Simulation summary

With Boltzmann equation in r2SCAN+U, we obtain for CsCuO [Pnma, No. 62] (temperature: 300) an average lattice thermal conductivity at room temperature from the Boltzmann transport equation with r2SCAN+U of 1.34 W/(m K), a κ_lat along the lowest-conductivity axis (T = 300 K, BTE, r²SCAN+U) of 0.90 W/(m K), a ratio of κph along the most conductive direction to that along the least conductive (300 K, Boltzmann equation, r²SCAN+U) of 2.47, a mean fractional linewidth ⟨Γ/ω⟩ at room temperature from the r2SCAN+U phonon Boltzmann equation of 4.93 % and a relative contribution of phonon coherences to the lattice thermal conductivity at room temperature (BTE, r2SCAN+U) of 10.51 %. Calculations on Ba2Y2ZrTiN6 [C2, No. 5] with HSEsol, of the electrons alone, at long wavelengths yield a birefringence of 0.122 and a refractive index n of 2.618. Calculations on HgGa2Si6Se2 [R-3m, No. 166] with r2SCAN+rVV10 yield a formation energy with respect to competing phases of 25 meV/atom and a cohesive energy (E_coh) of 3.96 eV/atom. With r2SCANh, we obtain for SrCaTa2Nb2O12 [P2_1, No. 4] a V/N of 13 Å³/atom. Calculations on the (100) surface of Rb2SnTe4 [P21/c] with r2SCAN+rVV10 yield a surface energy σ of 0.2 J/m2. Calculations on SrThTa2O8 [C2, No. 5] with DFT-r2SCAN yield a mass per unit volume of 8.28 g/cm³, a formation energy with respect to competing phases of 50 meV/atom and a cohesive energy (E_coh) of 7.33 eV/atom. With DFT-r2SCAN, we obtain for Tb2Hf2O7 [Fd-3m] a ΔHf of -3.9 eV/atom. Calculations on CuHg2GaTe4 [I-42m, No. 121] (temperature: 300) with Boltzmann equation in PET-MAD, on a structure that the potential relaxed and DFT didn't yield a directionally averaged lattice contribution to the thermal conductivity at room temperature (MLFF + BTE) of 1.52 W/(m K), a MLIP-BTE lattice thermal conductivity κL in the best-conducting direction at room temperature of 1.73 W/(m K), a smallest eigenvalue of κ_lat (ML potential, phonon BTE, T = 300 K) of 1.12 W/(m K), a max-to-min anisotropy ratio of the phonon thermal conductivity at room temperature from BTE calculations with a machine-learned force field of 1.54, an average isotopically pure lattice thermal conductivity at room temperature (BTE, machine-learning potential) of 1.53 W/(m K) and a MLIP-BTE average phonon linewidth normalized by frequency at room temperature of 3.88 %.